{"compound": "bilayer of α-In2Se3 (fourfold side down) on α-In2Se3 (fourfold side up) in AcBbA CbBaC stacking", "system": "sites labeled bottom to top, uppercase for anions and lowercase for cations", "method": "optB86b-vdW", "remark": "not checked against measurements; sensitive to the choice of valence shells", "energy relative to AcBbA BaAcB stacking [meV per unit cell]": -9.87, "interlayer separation measured between the facing planes of atoms [Å]": 2.958}
{"compound": "bilayer of α-In2Se3-type In2S3 (fourfold side down) on α-In2Se3-type In2S3 (fourfold side up) with its upper layer shifted 5/12 of the cell's long diagonal from AcBbA AcCbA stacking", "system": "sites lettered from the bottom, anions in capitals, AcBbA BaAcB is at 1/3", "method": "r2SCAN+rVV10", "remark": "not checked against measurements; a layer's own planes slip at some shifts, so it may keep its form only by symmetry", "energy relative to AcBbA BaAcB stacking [meV per unit cell]": 10.00, "interlayer separation measured between the facing planes of atoms [Å]": 3.101}
{"compound": "bilayer of α-In2Se3-type Ga2S3 (fourfold side down) on α-In2Se3-type Ga2S3 (fourfold side up) with its upper layer shifted 5/12 of the cell's long diagonal from AcBbA AcCbA stacking", "system": "sites lettered from the bottom, anions in capitals, AcBbA BaAcB is at 1/3", "method": "r2SCAN+rVV10", "remark": "not checked against measurements", "energy relative to AcBbA BaAcB stacking [meV per unit cell]": 7.55, "interlayer separation measured between the facing planes of atoms [Å]": 3.268}